orthorhombic HfTaCrN3 (space group Imm2, orthorhombic) was studied in AM05, where its density of states within about 0.2 eV of the Fermi level equals 0.414 states/eV per atom, its spin polarisation near the Fermi level equals 1.62 % and its largest spin moment on one atom equals 2.053 μB.